| crystal | method | bond dissociation enthalpy at 298 K [kJ/mol] | reaction entropy change at 298 K, 1 bar [J/(mol K)] |
|---|---|---|---|
| gas-phase reaction GeH3(OEt) → GeH2(OEt) + H | PBE0-D3(BJ) | 332.5 | 122 |